Formula  Symmetry  Theory  Phonon-limited electrical resistivity at 77 K from the Ziman formula [micro-ohm cm]
TaSe  R-3m  the Boltzmann equation for a metal (r2SCAN, scaled by Ziman's formula, with PBEsol's spin-orbit correction)  38.77
Th2NiSi3  P-6m2  the Boltzmann equation for a metal (r2SCAN, scaled by Ziman's formula, with PBEsol's spin-orbit correction)  2.89
Sc3TlB  Pm-3m, No. 221  the Boltzmann equation for a metal (r2SCAN, scaled by Ziman's formula, with PBEsol's spin-orbit correction)  14.70
PaZr  Pmmn, No. 59  the Boltzmann equation for a metal (r2SCAN, scaled by Ziman's formula, with PBEsol's spin-orbit correction)  12.87
AlB2-type HfB2  P6/mmm  the Boltzmann equation for a metal (r2SCAN, scaled by Ziman's formula, with PBEsol's spin-orbit correction)  0.46